Formula; Space group; System; Method; out-of-plane strain normal to (0001) [%]
Nb3MoS8; R3m, No. 160; -1.5% biaxial strain in the (0001) plane; rVV10; 0.640
MgZn4S4Se; R3m, No. 160; +3% biaxial strain in the (0001) plane; r²SCAN; -1.852
HfZrPtSe6; P3m1, No. 156; -0.5% biaxial strain in the (0001) plane; r2SCAN+rVV10; 0.382
zirconium ditelluride; R-3m, No. 166; +1% biaxial strain in the (0001) plane; r2SCAN+D3(BJ); -0.503
Mg2PbS3; P-3m1, No. 164; +2% biaxial strain in the (0001) plane; r²SCAN; -1.342
Ga4B2As3Sb3; P3m1, No. 156; +1.5% biaxial strain in the (0001) plane; r²SCAN; -0.579
rhombohedral germanium telluride; -; +0.5% biaxial strain in the (0001) plane; r²SCAN; -0.560
Sn3S2Se4; P-3m1; +4.5% biaxial strain in the (0001) plane; HSE06+D3; -4.223